At the DFT (r2SCAN) level, Ni4P3 (P4/mmm, No. 123) shows a cell volume per atom of 14 A^3/atom.
According to r²SCAN+rVV10, CsTh2As3 (P-3m1, No. 164) has a cell volume per atom of 33 A^3/atom.
According to DFT (r2SCAN), Ca3GaN3 (P63/m, No. 176) has a cell volume per atom of 16 A^3/atom.
At the DFT (r2SCAN) level, AlSbO4 (P2/c) shows a cell volume per atom of 10 A^3/atom.
According to DFT (r2SCAN), MgAl3SnN5 (I-4, No. 82) has a cell volume per atom of 12 A^3/atom.
At the hybrid DFT (HSE06) level, LiMnScWO6 (R3, No. 146) shows a cell volume per atom of 11 A^3/atom.
According to r²SCAN+rVV10, NdCoSi (P4/nmm) has a cell volume per atom of 19 A^3/atom.
At the r²SCAN+D4 level, Lu2S3 (R-3m, No. 166) shows a cell volume per atom of 24 A^3/atom.
At the HSE06+D3 level, W3B2S9 (P-62m) shows a cell volume per atom of 17 A^3/atom.
At the hybrid DFT (HSE06) level, Pb2SnO4 (P42/mbc) shows a cell volume per atom of 18 A^3/atom.
At the DFT (r2SCAN) level, GeAs2O5 (P21, No. 4) shows a cell volume per atom of 17 A^3/atom.
At the r²SCAN+U level, Mg4Fe8(SO4)7(SeO4)F8 (P1, No. 1) shows a cell volume per atom of 12 A^3/atom.